Computed values

According to derived from the study of a defect (r2SCAN, against HSE06's band edges), and from the study of self-trapping (r2SCAN, with the carrier's self-interaction removed), the H interstitial in La2O4 in C2/m has a cost of replacing a hole by a proton of -0.42 eV.